First-principles data

Formula & Symmetry & Case & Method & RMS displacement of Ir along one axis at 298 K (r2SCAN) [Å] \\
\hline
ErIrBe4 & #216 & element: Ir & r²SCAN, harmonic & 0.074 \\